Calculated properties

## C15 TaV2
revPBE results
m_spin(Ta): 0.00 Bohr magnetons
m_spin(V): 0.00 Bohr magnetons

## TaMn2 (P63/mmc, #194)
HSEsol results
m_spin(Ta): 0.11 Bohr magnetons
m_spin(Mn): 3.73 Bohr magnetons

## TaCl3 (C2/m)
rVV10 results
m_spin(Ta): 0.00 Bohr magnetons

## TaFe2 (P63/mmc, #194)
r2SCAN+D4 results
m_spin(Ta): 0.26 Bohr magnetons
m_spin(Fe): 2.53 Bohr magnetons